rhombohedral Sr2CuAl (No. 160) by MACE-MPA-0 (machine-learned potential) → ΔEf -0.14 eV atom⁻¹
hexagonal V2GaC (No. 194), +1.2% strain applied along the [11-20] axis by DFT-r2SCAN → c 12.73 Å, theoretical density 6.428 g cm⁻³, avg. NN distance rNN 2.178 Å, distance from vanadium to the closest atom in its first coordination shell 2.007 Å, longest V bond length in the first coordination shell 2.017 Å, mean ε_trans -0.265 % [measured: unstrained V2GaC (MAX phase, P63/mmc): a = 2.93, c = 12.84 Å; unstrained V2GaC (P63/mmc): density = 6.39 g/cm³ (theoretical density from lattice parameters)]
orthorhombic B5N3Sb2 (No. 44) by DFT-r2SCAN → cell volume per atom 11.1 A^3/atom
VPbO2 (R-3m) by SevenNet-l3i5 (machine-learned potential) → B0 111 GPa